First-principles data

With r2SCAN, we obtain for the (110) surface of TaVC2 [P4/mmm] (4.3 Å film) (remark: doubtful: it includes the strain energy of another functional's geometry) a surface formation energy of 1.61 J/m².

Calculations on NbZrHfN3(010) surface [Imm2] (t_film = 4.5 Å) with PBEsol yield a surface formation energy of 1.61 J/m².

With r2SCAN, we obtain for the (110) surface of B2 TiCo [Pm-3m] (10.5 Å film) (remark: doubtful: it includes the strain energy of another functional's geometry) a surface formation energy of 2.28 J/m².

With PW91, we obtain for the (010) surface of HfTiSi2 [P21/m] (9.2 Å film) (remark: doubtful: it includes the strain energy of another functional's geometry) a surface formation energy of 1.82 J/m².

With PBEsol, we obtain for ordered Hf0.5Zr0.5N(11-20) surface [P-6m2] (t_film = 6.3 Å) a surface formation energy of 2.78 J/m².

Calculations on L12 Pt3Mn(111) surface [Pm-3m] (t_film = 11.2 Å) with PW91 (remark: doubtful: it includes the strain energy of another functional's geometry) yield a surface formation energy of 1.75 J/m².

Calculations on HgCdSTe(11-20) surface [P3m1] (t_film = 4.5 Å) with PET-MAD-S 1.6+D3(BJ) (machine-learned potential) yield a surface formation energy of 0.26 J/m².

With optB88-vdW, we obtain for the (110) surface of MgLaAuAl [F-43m] (12.7 Å film) (remark: doubtful: it includes the strain energy of another functional's geometry) a surface formation energy of 0.92 J/m².

Calculations on TiMo(110) surface [Pm-3m] (t_film = 6.6 Å) with PET-OMat-S (machine-learned potential) yield a surface formation energy of 1.93 J/m².

With BLYP, we obtain for the (010) surface of Si2C [C2221] (7.3 Å film) (remark: doubtful: it includes the strain energy of another functional's geometry) a surface formation energy of 0.99 J/m².

With r2SCAN, we obtain for Sn5Ba(11-20) surface [P6/mmm] (t_film = 8.0 Å) a surface formation energy of 0.49 J/m².

Calculations on the (110) surface of zinc-blende BP [F-43m] (16.0 Å film) with AM05 (remark: doubtful: it includes the strain energy of another functional's geometry) yield a surface formation energy of 2.20 J/m².

Calculations on CoRuSi2(100) surface [P21] (t_film = 13.7 Å) with PET-OMat-S (machine-learned potential) yield a surface formation energy of 2.41 J/m².

With PET-OMat-S (machine-learned potential), we obtain for the (111) surface of Fe [Fm-3m] (11.8 Å film) a surface formation energy of 2.49 J/m². In the lab, Fe (bcc, Im-3m) shows a mean surface energy of 2.1 J/m².

Calculations on ordered NiGe0.5Si0.5(010) surface [Pmn21] (t_film = 10.7 Å) with PBE yield a surface formation energy of 1.62 J/m².

Calculations on ordered Mg0.5Zn0.5O(11-20) surface [P3m1] (t_film = 8.2 Å) with PBEsol yield a surface formation energy of 1.25 J/m².